First-principles data

Compound & Space group & Method & min[E_CB2(k) − E_CB1(k)] for k near the CBM (HSE06, up to 5 eV) [eV] \\
\hline
Ge1 H8 O16 Si3 Sr4 & C2, no. 5 & HSE06 hybrid DFT & 1.69 \\